Computed values

r2SCAN+rVV10 predicts that Cs2Ti2GeO7 (P-421m) has a total magnetic moment per atom of 0.00 μB per atom.
r2SCAN gives monoclinic RbTaB2O6 (Cm, #8) a total magnetic moment per atom of 0.00 μB per atom.